formula & space group & method & result \\
\hline
In$_4$SeS$_3$ & Pmn2$_1$, #31 & r2SCAN+rVV10 & occupied S 3p band centre relative to the VBM -2.71 eV \\
In$_6$I$_5$Br & C2/m, #12 & r2SCAN+rVV10 & occupied Br 4p band centre relative to the VBM -3.26 eV \\
cesium mercury titanium sulfide Cs$_2$HgTiS$_4$ & Fddd, #70 & r2SCAN+rVV10 & occupied S 3p band centre relative to the VBM -1.46 eV \\
potassium copper thorium sulfide K$_2$Cu$_2$ThS$_4$ & C2/m, #12 & r²SCAN & occupied Th 5f band centre relative to the VBM -2.09 eV; number of electrons in occupied 3p states per S atom 4.9; occupied S 3p band centre relative to the VBM -3.26 eV \\